DFT results

Task: estimate the DFT (LDA) result for WMoSSe2Te (P3m1).
Answer: calculated highest occupied to lowest unoccupied eigenvalue gap 0.000 eV

Task: estimate the DFT-PBEsol result for a Ge-on-As substitution (GeAs) in In3GaP2As2 (Fmm2) (1 in 8).
Answer: calculated highest occupied to lowest unoccupied eigenvalue gap 0.000 eV

Q: What does DD-r²SCANH give for a B-on-Si substitution (BSi) in thortveitite-type Y2Si2O7 (1 in 6)?
A: The calculated highest occupied to lowest unoccupied eigenvalue gap is 4.655 eV, the total spin moment m_s of the cell is 1 μ_B and the maximum spin magnetic moment on a single atom is 0.721 μ_B.

Q: What does rVV10 give for a neutral missing S atom (VS) (site 6 of 8) in Hf2ZrTiS8 (P3m1) (36-atom cell)?
A: The calculated highest occupied to lowest unoccupied eigenvalue gap is 0.000 eV.

Task: estimate the DFT-HSE06 result for a Cu-on-Cd substitution (CuCd) (site 4 of 4) in Cd6SeTe5 (R3) (1 in 12).
Answer: calculated highest occupied to lowest unoccupied eigenvalue gap 0.000 eV

Q: What does DFT-HSE06 give for a neutral missing F atom (VF) (next to 1 Cr) in Ag2CrGaF8 (Cmmm) (24-atom cell)?
A: The calculated highest occupied to lowest unoccupied eigenvalue gap is 1.660 eV, the total spin moment m_s of the cell is 7 μ_B and the maximum spin magnetic moment on a single atom is 3.242 μ_B.

Q: What does DFT (LDA) give for Sn substituting for As (site 2 of 6) in In4Ga3As6Sb (Cm) (1 in 18)?
A: The calculated highest occupied to lowest unoccupied eigenvalue gap is 0.000 eV.

Task: estimate the DFT-HSE06 result for La6P3As2Bi (P-1).
Answer: calculated highest occupied to lowest unoccupied eigenvalue gap 0.000 eV

Q: What does r²SCAN+rVV10 give for a Fe-on-Si substitution (FeSi) in B20 CoSi (1 in 16) (remark: doubtful: the moment doesn't fit the electron count, so bands are partly filled on this k-mesh)?
A: The calculated highest occupied to lowest unoccupied eigenvalue gap is 0.000 eV.

Q: What does DFT-r2SCAN give for a neutral missing P atom (VP) (next to 3 Al and 1 In) in In3Al3P2Sb4 (P1) (24-atom cell)?
A: The calculated highest occupied to lowest unoccupied eigenvalue gap is 0.000 eV.

Task: estimate the DFT-r2SCAN result for Mg7ReP4N12 (P1) (close pair).
Answer: calculated highest occupied to lowest unoccupied eigenvalue gap 0.639 eV

Q: What does DFT-HSE06 give for Te substituting for Se in a sheet of TaSe2 (1 in 24)?
A: The calculated highest occupied to lowest unoccupied eigenvalue gap is 0.000 eV.

Q: What does DFT (LDA) give for an Ag-on-Ru substitution (AgRu) (site 1 of 3) in high-temperature Ru2Ge3 (12.5% Ag)?
A: The calculated highest occupied to lowest unoccupied eigenvalue gap is 0.000 eV.

Task: estimate the DFT-HSE06 result for a neutral Nb vacancy (site 6 of 6) in Nb4AsP3 (Pmm2) (32-atom cell).
Answer: calculated highest occupied to lowest unoccupied eigenvalue gap 0.000 eV

Task: estimate the DFT-HSE06 result for substitutional Be (BeSi) (site 2 of 3) in open-framework Si (Si24) (Cmcm) (4.17% Be).
Answer: calculated highest occupied to lowest unoccupied eigenvalue gap 0.000 eV

Q: What does DFT-HSE06 give for a Cu-on-Hg substitution (CuHg) in AgHg2GaTe4 (I-42m) (1 in 8) (remark: doubtful: a missing or small moment may come from starting with too little spin, or none)?
A: The calculated highest occupied to lowest unoccupied eigenvalue gap is 0.000 eV.

Task: estimate the DFT-HSE06 result for a Sn-on-Sb substitution (SnSb) in In2Ga2As3Sb (Fmm2) (1 in 4).
Answer: calculated highest occupied to lowest unoccupied eigenvalue gap 0.000 eV

Q: What does DFT-HSE06 give for a Ge-on-Si substitution (GeSi) in WMn2Si (P4/mmm) (1 in 8)?
A: The calculated highest occupied to lowest unoccupied eigenvalue gap is 0.000 eV and the maximum spin magnetic moment on a single atom is 0.000 μ_B.

Q: What does DD-r²SCANH give for a N-on-O substitution (NO) (site 2 of 4) in SrCaU2O8 (P2/m) (1 in 16)?
A: The calculated highest occupied to lowest unoccupied eigenvalue gap is 2.268 eV, the total spin moment m_s of the cell is 1 μ_B and the maximum spin magnetic moment on a single atom is 0.740 μ_B.

Q: What does vdW-DF3-opt2 give for an Al-on-Ga substitution (AlGa) in Mo3GaSe3 (P63/m) (1 in 4)?
A: The calculated highest occupied to lowest unoccupied eigenvalue gap is 0.000 eV.

Q: What does DFT-r2SCAN give for a neutral missing O atom (VO) (site 3 of 4) in Rb4CuSi2O7 (P-1) (28-atom cell)?
A: The calculated highest occupied to lowest unoccupied eigenvalue gap is 0.621 eV.

Q: What does DFT-PBEsol give for a neutral Sn-on-S antisite (SnS) (3-fold site) in a sheet of Sn2S3 (30-atom cell)?
A: The calculated highest occupied to lowest unoccupied eigenvalue gap is 0.020 eV.

Task: estimate the RS-DDH result for a neutral missing Cl atom (VCl) in Cs2BrClF2 (I4mm) (30-atom cell).
Answer: calculated highest occupied to lowest unoccupied eigenvalue gap 4.509 eV, total spin moment m_s of the cell 1 μ_B and maximum spin magnetic moment on a single atom 0.544 μ_B

Task: estimate the DD-RSH-CAM result for S substituting for Cl (2-fold site) in H8CdCuO4Cl4 (P-1) (1 in 12).
Answer: calculated highest occupied to lowest unoccupied eigenvalue gap 3.098 eV, total spin moment m_s of the cell 4 μ_B and maximum spin magnetic moment on a single atom 0.894 μ_B

Task: estimate the rev-vdW-DF2 result for Sn substituting for Ti in Ti3InN (Pm-3m) (16.7% Sn).
Answer: calculated highest occupied to lowest unoccupied eigenvalue gap 0.000 eV

Q: What does vdW-DF2 give for In substituting for Sn in SnGeS2Se2 (P21/m) (1 in 4) (remark: doubtful: the moment doesn't fit the electron count, so bands are partly filled on this k-mesh)?
A: The calculated highest occupied to lowest unoccupied eigenvalue gap is 0.000 eV.

Task: estimate the vdW-DF-cx result for a neutral missing O atom (VO) (next to 1 Au and 2 Mn) in MnAuO3 (P21/m) (30-atom cell) (remark: not the ground state; doubtful: the moment doesn't fit the electron count, so bands are partly filled on this k-mesh).
Answer: calculated highest occupied to lowest unoccupied eigenvalue gap 0.000 eV

Q: What does DFT-HSE06 give for a Li-on-Nb substitution (LiNb) in fergusonite YNbO4 (1 in 8)?
A: The calculated highest occupied to lowest unoccupied eigenvalue gap is 2.651 eV, the total spin moment m_s of the cell is 4 μ_B and the maximum spin magnetic moment on a single atom is 0.722 μ_B.

Q: What does DFT-HSE06 give for a Mo-on-Ta substitution (MoTa) in Ta3Al2C (P4132) (1 in 12)?
A: The calculated highest occupied to lowest unoccupied eigenvalue gap is 0.000 eV.

Task: estimate the DFT (LDA) result for neutral interstitial O (O_i) in Rb2Mn3S4 (Ibam) (36-atom cell) (remark: not the ground state).
Answer: calculated highest occupied to lowest unoccupied eigenvalue gap 0.085 eV

Task: estimate the r²SCAN0 result for Sb2Se (P-3m1).
Answer: calculated highest occupied to lowest unoccupied eigenvalue gap 0.000 eV

Q: What does DFT-PBEsol give for a Mo-on-Mn substitution (MoMn) in beta-Mn3Al9Si (1 in 6) (remark: doubtful: the moment doesn't fit the electron count, so bands are partly filled on this k-mesh)?
A: The calculated highest occupied to lowest unoccupied eigenvalue gap is 0.000 eV.